First-principles data

crystal, space group, method, mean plasma energy ħω_p [eV]
AuGaSn, P4/nmm, "r2SCAN, from the Fermi surface", 6.40
Tl2Sb3Te6, C2/m, "r2SCAN+rVV10, from the Fermi surface", 2.59
TaNi7, I4/mmm, "r2SCAN, from the Fermi surface", 2.91
Hf5Si3N, P6_3/mcm, "r2SCAN, from the Fermi surface", 2.80